Calculated properties

hexagonal LiFe6P4 (P-6m2, No. 187) was studied in PBE, where its net moment equals 0.52 μB per atom.
Within PBE+U, perovskite LuCrO3 (remark: not the ground state) is found to have a net moment of 0.60 μB per atom.
Within r2SCAN, trigonal RbCrSe2O8 (P-3m1, No. 164) is found to have a net moment of 0.00 μB per atom.
MnAu2 (I4/mmm) (+0.8% biaxial strain in the (001) plane) was studied in vdW-DF-cx, where its net moment equals 1.34 μB per atom. In the lab, unstrained MnAu2 (tetragonal, I4/mmm) shows a saturation moment per atom of 1.13 μB (in a saturating field, field-induced ferromagnetic state, fields up to 300 kOe, pulsed-field magnetization).
Within r2SCAN, murdochite-type Ni6MnO8 (Fm-3m, No. 225) is found to have a net moment of 0.20 μB per atom.
monoclinic TiVO4 (P21/c, No. 14) (+1.5% biaxial strain in the (001) plane) was studied in LDA, where its net moment equals 0.16 μB per atom.
Within optB86b-vdW, cubic CoAg2 (Fm-3m, No. 225) is found to have a net moment of 0.58 μB per atom.
Within r2SCAN, tetragonal MnFe3Pd2Pt2 (P4mm, No. 99) (-3.6% uniaxial strain along [001]) is found to have a net moment of 1.96 μB per atom.
Within r2SCAN, orthorhombic NbZrVN3 (Fmm2, No. 42) is found to have a net moment of 0.00 μB per atom.
Within LAK, cubic double perovskite Sr2MnMoO6 is found to have a net moment of 0.42 μB per atom.
Within PBEsol, CaCu5-type ThNi5 (+1.5% biaxial strain in the (0001) plane, other dimensions held) is found to have a net moment of 0.17 μB per atom.
tetragonal Ti2CoCu (P4/mmm, No. 123) (+2% biaxial strain in the (100) plane) was studied in r2SCAN (remark: doubtful), where its net moment equals 0.01 μB per atom.
orthorhombic Pd2NiCd (Pmm2, No. 25) (on the lattice of Pd2NiZn) was studied in PBE, where its net moment equals 0.05 μB per atom.
Within PBEsol, orthorhombic HfV2TiO8 (Cmm2, No. 35) (on the lattice of HfNb2TiO8) is found to have a net moment of 0.17 μB per atom.
NaCl-type SmO (at 12 GPa) was studied in PBE, where its net moment equals 2.90 μB per atom.
Within LDA+U, calcite-type NiCO3 (-1% uniaxial strain along [11-20]) is found to have a net moment of 0.00 μB per atom.
monoclinic Cr2AlAs (P21, No. 4) (-1.5% biaxial strain in the (100) plane) was studied in PBEsol, where its net moment equals 0.19 μB per atom.
Within PBE, tetragonal CoFeNi2 (P4mm, No. 99) is found to have a net moment of 1.37 μB per atom.
tetragonal SrFeNO2 (P4/mmm, No. 123) was studied in PBE, where its net moment equals 0.42 μB per atom.
Within PBE+U, BaInCrO4 (P-6) is found to have a net moment of 0.14 μB per atom.
A sheet of SbVTe4 was studied in LDA, where its net moment equals 0.14 μB per atom.
Within PBE+U, Gd2Ir3Al9 (Cmcm) is found to have a net moment of 0.00 μB per atom.
Within WC, cubic Ce3Sn (Pm-3m, No. 221) is found to have a net moment of 0.64 μB per atom.
cubic PbRuO3 (Pm-3m, No. 221) was studied in HSE06, where its net moment equals 0.40 μB per atom.